{"formula": "Ga3AlSeTeS4", "sg": "Cm", "xc": "DFT (PBEsol)", "energy of formation [eV per atom]": -0.64}